At the r2SCAN level, La4BiSb3 [Pm-3m] (-0.75% uniaxial strain parallel to [001]) shows an energy relative to the unstrained cell of 0.813 meV/atom and a uniaxial stress, positive in tension of -0.992 GPa. According to rev-vdW-DF2, WMo3Te8 [Imm2] (+2% biaxial strain in the (010) plane) has a lattice constant a of 3.606 Å, a lattice constant b of 27.83 Å, a lattice constant c of 6.245 Å, a density of 7.909 g/cm³, a mean distance to the nearest neighbour of 2.746 Å and a shortest distance from Te to its first shell of neighbours of 2.745 Å. At the HSE06@PBE level, InGaO3 [R32] ((0001) biaxial strain, ε = +1.2%) shows a calculated smallest direct gap of 2.964 eV. Experiment gives unstrained InGaO3 (β-Ga2O3 type, C2/m) a band gap of 3.3 eV (approximate). At the PBE+D3(BJ) level, AlNbN2Br2 [Pm] ((100) biaxial strain, ε = -0.5%) shows an energy relative to the unstrained cell of 0.991 meV/atom and a mean in-plane stress, positive in tension of -1.598 GPa.